Crystal & Case & Method & Remark & Result \\
\hline
polar orthorhombic (Pca21) Hf$_{0.25}$Zr$_{0.75}$O$_2$ with Ce on 6.25% of the cation sites & fully relaxed, one Zr$_{23}$Hf$_7$Ce$_2$O$_{64}$ special quasirandom structure (SQS), single-domain, x_1 along the long axis and x_3 along P, with P referenced to fluorite & DFT-LDA & not checked against measurements & piezoelectric constant d33 -3.8 pm/V; piezoelectric constant d31 -0.5 pm/V; piezoelectric constant d32 -2.7 pm/V; piezoelectric constant d15 -1.4 pm/V; piezoelectric constant d24 8.9 pm/V; piezoelectric constant d33,f of a clamped film (along c) -4.92 pm/V \\
Be-substituted wurtzite Zn$_{0.67}$Mg$_{0.33}$O (8.33% cation-site substitution) & stress-free, Zn$_{28}$Mg$_{16}$Be$_4$O$_{48}$ SQS supercell, one configuration, monodomain & DFT-LDA & the same calculation in r2SCAN+rVV10 missed its lab check & piezoelectric constant d33 14.1 pm/V; piezoelectric constant d31 -6.5 pm/V; piezoelectric constant d15 -10.3 pm/V; piezoelectric constant d33,f of a clamped film (along c) 6.97 pm/V \\
Ta,N-codoped polar orthorhombic Hf$_{0.5}$Zr$_{0.5}$O$_2$ (Pca2₁) with Ta on 3.12% of cation sites and N on 1.56% of anion sites & fully relaxed, one Zr$_{16}$Hf$_{15}$TaO$_{63}$N special quasirandom structure (SQS), single-domain, x_1 along the long axis and x_3 along P, with P referenced to fluorite & r2SCAN+rVV10 & not checked against measurements & piezoelectric constant d33 -2.1 pm/V; piezoelectric constant d31 -2.9 pm/V; piezoelectric constant d32 -2.4 pm/V; piezoelectric constant d15 -2.9 pm/V; piezoelectric constant d24 7.7 pm/V; piezoelectric constant d33,f of a clamped film (along c) -3.75 pm/V \\
polar o-phase ZrO$_2$:Ce (12.5% of cations) with the Ce atoms clustered on neighbouring sites & zero external stress, Zr$_{28}$Ce$_4$O$_{64}$ periodic cell, one domain, index 1 for the long axis and 3 for the polar axis, pointing along P relative to fluorite & HSE & not checked against measurements & piezoelectric constant d33 -1.8 pm/V; piezoelectric constant d31 -4.3 pm/V; piezoelectric constant d32 -2.5 pm/V; piezoelectric constant d15 -3.6 pm/V; piezoelectric constant d24 7.7 pm/V; piezoelectric constant d33,f of a clamped film (along c) -3.73 pm/V \\
polar orthorhombic (Pca21) Hf$_{0.25}$Zr$_{0.75}$O$_2$ with Ce on 3.12% of the cation sites & fully relaxed, one Zr$_{24}$Hf$_7$CeO$_{64}$ special quasirandom structure (SQS), single-domain, x_1 along the long axis and x_3 along P, with P referenced to fluorite & HSE & not checked against measurements & piezoelectric constant d33 -1.8 pm/V; piezoelectric constant d31 -4.2 pm/V; piezoelectric constant d32 -2.3 pm/V; piezoelectric constant d15 -3.7 pm/V; piezoelectric constant d24 6.8 pm/V; piezoelectric constant d33,f of a clamped film (along c) -3.61 pm/V \\
beryllium- and tin-codoped wurtzite AlN, with 12.5% and 12.5% of cation sites occupied, respectively & stress-free, Al$_{36}$Be$_6$Sn$_6$N$_{48}$ SQS supercell, one configuration, monodomain & r2SCAN+rVV10 & this method missed its lab check & piezoelectric constant d33 6.0 pm/V; piezoelectric constant d31 -2.5 pm/V; piezoelectric constant d15 -2.8 pm/V; piezoelectric constant d33,f of a clamped film (along c) 4.50 pm/V \\
wurtzite AlN with Fe on 16.7% of the cation sites & stress-free, one quasi-random Al40Fe8N48 cell, single domain & HSE & the same calculation in r2SCAN+rVV10 missed its lab check; an electronic state is unsure & piezoelectric constant d33 5.5 pm/V; piezoelectric constant d31 -2.3 pm/V; piezoelectric constant d15 -2.4 pm/V; piezoelectric constant d33,f of a clamped film (along c) 4.00 pm/V \\
Pca21-phase Hf$_{0.5}$Zr$_{0.5}$O$_2$ doped with 12.5% Gd and 6.25% Ce (cation-site basis) and containing 3.12% compensating O vacancies (O-site basis) & fully relaxed, one Hf$_{13}$Zr$_{13}$Gd$_4$Ce$_2$O$_{62}$ special quasirandom structure (SQS), single-domain, x_1 along the long axis and x_3 along P, with P referenced to fluorite & r²SCAN & not checked against measurements; the polar phase is strongly distorted; a more distorted form of the stress-free polar phase is lower; functionals disagree widely & piezoelectric constant d33 -3.2 pm/V; piezoelectric constant d33,f of a clamped film (along c) -1.75 pm/V \\